Computed values

At the LAK on r2SCAN geometries level, an O atom (bonded to 1 In, 1 Ga and 1 Zn at 1.80 to 2.19 Å) in low-density amorphous structure of InGaZnO4 at 5.24 grams per cubic centimetre (defect-free, quenched sample 5) (remark: such values missed their lab check; a learned potential made the glass) shows a ¹⁷O quadrupole coupling constant (C_Q) of -3.06 MHz.